Within r2SCAN+U+rVV10, C10H16CoO10 [P-1] is found to have a frequency of the highest phonon mode of 3598 cm^-1, a frequency of the uppermost LO branch as q → 0 of 3597 cm^-1, a phonon band centre of 1099 cm^-1, a Debye characteristic temperature from the first moment of the phonon spectrum of 2109 K, a max. phononic bandgap width of 1323 cm^-1 and a zero-point energy correction of 204.4 meV atom⁻¹.